| Compound | Symmetry | System | Theory | Remark | me* [m0] |
|---|---|---|---|---|---|
| Ba2BrCClN2 | P1, No. 1 | - | r2SCAN | - | 0.47 |
| HfSe4Te | C2/m, No. 12 | isolated sheet, number of layers: 1 | r2SCAN | doubtful | 0.17 |